formula & system & method & remark & binding energy (positive if bound) relative to interstitial F 5.2 Å into the amorphous GeO2 (Fermi level at the VBM of Ge) [eV] & binding energy (positive if bound) relative to interstitial F 5.2 Å into the amorphous GeO2 (Fermi level at mid-gap of Ge) [eV] \\
\hline
Ge dangling bond (backed by three O) with added F near the interface of nitrided GeO2 on Ge(001) & 5.1 Å into the amorphous GeO2 from interface 1 & HSE & one site in one model; the defect moves or rebonds away from this site; the site was built around H, so may be tight; a lower structure may be missing; not checked against measurements & 1.42 & 1.42 \\